Computed values

When In2Ga3N3As2 in R3m is calculated with r2SCAN+D3(BJ)-ATM+SOC, the V/N is 17.1 Å^3/atom.